First-principles data

* Ba7Ir6O19 [C2/m]: r²SCAN magnetic moment 0.00 μ_B/atom
* NaCsO [P4/nmm, No. 129]: r²SCAN magnetic moment 0.00 μ_B/atom
* MnP4O11 [P-1]: r2SCAN+U (remark: the magnetic order is undecided) magnetic moment 0.00 μ_B/atom
* ReMgH9 [R3, No. 146]: r²SCAN magnetic moment 0.00 μ_B/atom
* CrFeMgO4 [Cmc21, No. 36]: r²SCAN magnetic moment 0.00 μ_B/atom
* MnK2Se2 [Ibam, No. 72]: r2SCAN+rVV10 magnetic moment 0.00 μ_B/atom
* TcV2Si [F-43m, No. 216]: r²SCAN magnetic moment 0.58 μ_B/atom
* Cs3SF [Pnma, No. 62]: PBE magnetic moment 0.00 μ_B/atom
* AlInSc4Li2 [P4/mmm, No. 123]: PBE magnetic moment 0.00 μ_B/atom
* La3Mg4Ag2 [P-62m]: r²SCAN magnetic moment 0.00 μ_B/atom
* AuNaCs2 [R-3m, No. 166]: PBE magnetic moment 0.00 μ_B/atom
* CaCO3 [P321]: PBE magnetic moment 0.00 μ_B/atom
* GaNi3Li4Ge2 [R3m, No. 160]: r²SCAN magnetic moment 0.00 μ_B/atom
* YRh6SnB2 [Fm-3m]: r²SCAN magnetic moment 0.00 μ_B/atom
* Co3MgLa3C3 [Pmmm, No. 47]: r²SCAN magnetic moment 0.00 μ_B/atom
* Ca3SrLiC6N3 [R3m, No. 160]: r²SCAN magnetic moment 0.00 μ_B/atom
* K4Li2TlP3 [Fmm2]: r2SCAN+rVV10 magnetic moment 0.00 μ_B/atom
* NaLuS2O8 [P21/m, No. 11]: r²SCAN magnetic moment 0.00 μ_B/atom
* NaKGeB3 [R-3m, No. 166]: r²SCAN magnetic moment 0.00 μ_B/atom
* ScBe3P3 [P63/mmc]: r2SCAN+rVV10 magnetic moment 0.00 μ_B/atom
* SnAgF6 [I4/mmm, No. 139]: r²SCAN magnetic moment 0.00 μ_B/atom
* Fe3Mo [P63/mmc, No. 194]: PBEsol magnetic moment 0.27 μ_B/atom
* Ni2Rb3Cs4F11 [I4/mmm, No. 139]: r²SCAN magnetic moment 0.00 μ_B/atom
* AlNaRb2Br6 [Fm-3m, No. 225]: HSE06 magnetic moment 0.00 μ_B/atom